substitutional P at a top-layer Al site of the Al-terminated θ-CuAl2(001) surface was studied in rev-vdW-DF2, where its signed vertical distance of P above the clean slab's top atoms equals 0.11 angstrom, its P off-centering distance equals 0.39 angstrom, its distance from the phosphorus atom to its nearest copper neighbor equals 2.40 angstrom, its distance from the phosphorus atom to its nearest aluminum neighbor equals 2.54 angstrom, its QTAIM charge of P equals -1.05 e and its maximum displacement of the host atoms equals 0.50 angstrom.

One H2O molecule in glassy Al2O3 (at the bottleneck of one simulation cell, centered 1.7 Å from the nearest atom of the unperturbed glass, shortest guest–host contact H···O 1.87 Å) was studied in r2SCAN+rVV10 (remark: not checked against measurements; a learned potential made the glass; for the intact gas, which may also react with the glass; the gas reacts beyond the saddle; a lower path may be missing), where its permeation barrier (highest point on the lowest-barrier path through the glass, relative to the free gas) equals 1.99 eV, its ETS − E_min for diffusion (TS: highest point of the easiest path through the glass, min: lowest-energy site) equals 3.22 eV and its zero-point energy correction to the permeation barrier equals 0.16 eV.

Within transition-state theory with Eckart tunneling on r2SCAN-D4//ωB97X-D3(BJ), the gas-phase reaction Hf(CH3O)(MeCp)2(CH3) + HOSiH2OSiH2OH → Hf(OSiH2OSiH2OH)(CH3O)(MeCp)(CH3) + MeCpH (second reactant: a molecular model of a pair of neighbouring silanols; surface modeled: silica; MeCpH: 1-methylcyclopentadiene) (remark: not checked against measurements; a proton relay through the neighboring OH wasn't searched, and can be far lower) is found to have a common logarithm of the high-pressure limiting rate coefficient in cm³ molecule⁻¹ s⁻¹ at 100 °C of -18.8, a common logarithm of the high-pressure limiting rate coefficient in cm³ molecule⁻¹ s⁻¹ at 200 °C of -18.5, a common logarithm of the high-pressure limiting rate coefficient in cm³ molecule⁻¹ s⁻¹ at 300 °C of -18.3 and a common logarithm of the high-pressure limiting rate coefficient in cm³ molecule⁻¹ s⁻¹ at 400 °C of -18.1.

Within r²SCAN, C54 TiSi2 (Fddd) (with a the shortest axis and c the longest) (remark: not checked against measurements) is found to have a specific Sharvin conductance, (001) plane of 0.537 ×10¹⁵ S/m², a specific Sharvin conductance, (100) plane of 0.674 ×10¹⁵ S/m², a specific Sharvin conductance, (010) plane of 0.593 ×10¹⁵ S/m², a specific Sharvin conductance, (110) plane of 0.657 ×10¹⁵ S/m², a specific Sharvin conductance, (101) plane of 0.646 ×10¹⁵ S/m² and a specific Sharvin conductance, (011) plane of 0.614 ×10¹⁵ S/m².

A Zn atom (bonded to 4 O at 1.86 to 2.08 Å) in In-Ga-Zn oxide (amorphous, 2:3:1 metal atomic ratio) (pristine, quenched model 2) was studied in HSE06 on r2SCAN geometries (remark: such values missed their lab check; a learned potential made the glass), where its electric quadrupole interaction constant C_Q(⁶⁷Zn) equals -30.2 MHz.

Within ωB97X-D3(BJ), gas-phase ligand exchange between SiHCl3 and BCl3 to form SiCl4 and BHCl2 is found to have a ΔS of reaction at 1 bar and 298 K of -4.5 J/(mol K) and a ZPE correction to ΔH_rxn of 0.8 kJ mol⁻¹.

Within r²SCAN, Cu substituting for Ru at the Σ3 (112)[1-10] symmetric tilt grain boundary in CsCl-type RuAl (2.29 solute atoms per nm²) is found to have a nearest-neighbor Cu-Al distance (shortest) of 2.58 angstrom, a nearest-neighbor Cu-Ru distance (shortest) of 2.60 angstrom, a Bader partial charge on the Cu solute of -0.55 e and a solute-induced expansion normal to the boundary (relative to the clean boundary) of -0.02 angstrom.

A Ga atom (with a share of the trapped electrons; neighbours O at 1.85, 1.85 and 1.87 Å; nearest metal Zn at 2.55 Å; 1.63 Å from the defect) at an O vacancy (charge 0; the missing O was bonded to 1 Ga and 2 Zn; nearest metals Zn at 1.4 Å, Zn at 1.6 Å, Ga at 1.6 Å, Zn at 3.5 Å and Ga at 3.6 Å) in amorphous InGaZnO4 of low density (5.24 g/cm³) was studied in HSE06 on r2SCAN geometries (remark: such values missed their lab check; a learned potential made the glass), where its ⁷¹Ga quadrupolar coupling constant C_Q equals 9.9 MHz and its asymmetry parameter η of the electric field gradient tensor equals 0.38.